When InAlGaAs$_3$ [Cm] is calculated with LDA, the energy of formation is -0.32 eV per atom.

We ran PET-OMat-S (machine-learned potential) on Co$_3$Ni$_5$B$_4$ [Amm2] (-3% biaxial strain in the (001) plane) and found that its energy relative to the unstrained cell is 22.98 meV/atom and its mean in-plane stress, positive in tension is -14.72 GPa.

We ran LDA on Pt$_3$S$_2$Se$_4$ [Cm] (+1% uniaxial strain along [001]) and found that its volume is 18.4 Å³ per atom.

When MgZnO$_2$ [R3m] is calculated with PET-MAD-S 1.6 (machine-learned potential), the volume is 11.8 Å³ per atom.

When CaMgH$_4$ [P2$_1$/m] is calculated with PBE, the volume is 10.7 Å³ per atom.

We ran PBEsol on InGa$_2$AlO$_6$ [Cm] (+3% uniaxial strain along [010]) and found that its energy relative to the unstrained cell is 7.296 meV/atom and its uniaxial stress, positive in tension is 6.909 GPa.

We ran GFN1-xTB (tight binding) on Mo$_4$S$_7$Se [Cm] (+1.5% uniaxial strain along [010]) (remark: doubtful: it relaxed to a cell whose proportions differ from the given one's by over 8%) and found that its energy relative to the unstrained cell is 1.643 meV/atom and its uniaxial stress, positive in tension is 1.893 GPa.

When Ni$_2$NBr [P-4m2] is calculated with PBEsol, the density of states within about 0.2 eV of the Fermi level is 0.724 states/eV per atom and the mean Fermi velocity is 2.304 10⁵ m/s.

When CaZn$_2$PSb [Pmmm] is calculated with PBEsol, the energy of formation is -0.38 eV per atom.

We ran PBE0@PBE on K$_3$NbO$_8$ [I-42m] (+3.6% biaxial strain in the (100) plane, other dimensions held) and found that its calculated band gap is 5.86 eV.

When beta-Ca$_3$Al$_2$N$_4$ is calculated with GLLB-SC, the mean electron mass is 0.37 electron masses.

When CaHfAg$_2$Sn$_4$ [P4/mmm] is calculated with PBEsol, the lattice constant a is 4.524 Å, the lattice constant c is 8.555 Å, the density is 8.622 g/cm³ and the mean distance to the nearest neighbour is 3.078 Å.